{"formula": "Sn2Sr", "sg": "#166", "xc": "r2SCAN meta-GGA", "remark": "metallic, and in good metals electrons carry most of the heat", "bulk over shear modulus": 1.39, "longitudinal sound speed [km/s]": 3.79, "transverse sound speed [km/s]": 2.30, "mean sound speed [km/s]": 2.54, "Debye temperature [K]": 232, "minimum lattice thermal conductivity [W/(m K)]": 0.44}